crystal; symmetry; case; method; result
trigonal Al₂GaNP₂; No. 156; -2.25% isotropic strain within the (0001) plane; r²SCAN; "cell length a 3.525 Å; unit cell dimension c 9.100 Å; ρ 3.385 g/cm3; average nearest-neighbour interatomic distance 2.135 Å; distance from phosphorus to the closest atom in its first coordination shell 2.254 Å; longest P bond length in the first coordination shell 2.349 Å"
cubic BiAgMg; No. 216; at the lattice parameters of MgAgSb; GGA-PBEsol; "average nearest-neighbour interatomic distance 2.802 Å; average Bi-site bond length (4 nearest neighbors) 2.802 Å"